{"formula": "Ra3BaO4", "sg": "Cmmm", "xc": "HISS+SOC", "remark": "doubtful", "electron effective mass m* [m_0]": 0.47}
{"formula": "MgIn2Te4 (magnesium indium telluride)", "sg": "P-42m", "xc": "r²SCAN", "electron effective mass m* [m_0]": 0.16}
{"formula": "Mg6SeTe5", "sg": "R3", "xc": "HSE06", "electron effective mass m* [m_0]": 0.20}
{"formula": "AlNbO4 (aluminum niobate)", "sg": "Pnc2", "xc": "r²SCAN", "remark": "doubtful", "electron effective mass m* [m_0]": 3.25}
{"formula": "Ca3SbIBr2", "sg": "P4/mmm", "xc": "HSE06", "electron effective mass m* [m_0]": 0.35}
{"formula": "ordered AlAs0.5Sb0.5", "sg": "P3m1", "xc": "PBEsol", "remark": "doubtful: the gap is so narrow that the bands may be inverted", "electron effective mass m* [m_0]": 0.10}
{"formula": "KSbTe2", "sg": "R-3m", "xc": "PBEsol", "electron effective mass m* [m_0]": 0.13}
{"formula": "ordered In0.2Ga0.8Sb0.6P0.4", "sg": "Imm2", "xc": "r²SCAN", "remark": "doubtful: the gap is so narrow that the bands may be inverted", "electron effective mass m* [m_0]": 0.05}
{"formula": "CaGe4O9", "sg": "C2", "xc": "r²SCAN", "electron effective mass m* [m_0]": 0.36}
{"formula": "ordered NaAlS0.5Te0.5Se", "sg": "C2", "xc": "r²SCAN", "electron effective mass m* [m_0]": 0.25}
{"formula": "Na2AcLaSe4", "sg": "P2/m", "xc": "mTASK", "remark": "doubtful", "electron effective mass m* [m_0]": 0.66}
{"formula": "CuCd2GaS4", "sg": "I-4", "xc": "LDA", "electron effective mass m* [m_0]": 0.08}
{"formula": "KLiSe", "sg": "P-6m2", "xc": "r²SCAN", "electron effective mass m* [m_0]": 0.32}
{"formula": "Ba2CuAgCd2S5", "sg": "Cm", "xc": "AM05", "electron effective mass m* [m_0]": 0.22}
{"formula": "ordered CdGe0.5Si0.5As1.5P0.5", "sg": "P1", "xc": "PBEsol", "electron effective mass m* [m_0]": 0.04}
{"formula": "Sr2LuSbO6", "sg": "C2/m", "xc": "PBEsol", "electron effective mass m* [m_0]": 0.38}
{"formula": "NaLi2As", "sg": "Fm-3m", "xc": "PBEsol", "electron effective mass m* [m_0]": 0.29}
{"formula": "LiInO2 (lithium indium oxide)", "sg": "I-42d", "xc": "SCAN+rVV10", "electron effective mass m* [m_0]": 0.33}
{"formula": "Sr3PbO4", "sg": "Pm-3m", "xc": "r²SCAN", "electron effective mass m* [m_0]": 0.35}
{"formula": "ordered Ba0.5Sr0.5Al2O4", "sg": "P1", "xc": "PBEsol", "electron effective mass m* [m_0]": 0.42}
{"formula": "InGa5P3As3", "sg": "P3m1", "xc": "r²SCAN", "electron effective mass m* [m_0]": 0.15}
{"formula": "HfTiN2O", "sg": "I4mm", "xc": "PBEsol", "remark": "doubtful", "electron effective mass m* [m_0]": 0.30}
{"formula": "NaBeSb", "sg": "P-6m2", "xc": "r²SCAN", "remark": "doubtful", "electron effective mass m* [m_0]": 0.37}
{"formula": "CaSnTe2", "sg": "P4/mmm", "xc": "r²SCAN", "electron effective mass m* [m_0]": 0.11}